Simulation summary

| Formula | System | Theory | Remark | σ_surf along the 5.09 Å cell vector (tension-positive convention) [N/m] | Surface stress ⊥ 5.09 Å cell edge (+ tensile, − compressive) [N/m] | Magnitude of the shear component of the surface stress along the 5.09 Å axis [N/m] |
|---|---|---|---|---|---|---|
| m-HfO₂ (011) slab in vacuum (P21/c, 6 cation layers) | adsorbate-free | r2SCAN+rVV10 | not checked against measurements | -1.84 | 1.93 | 0.29 |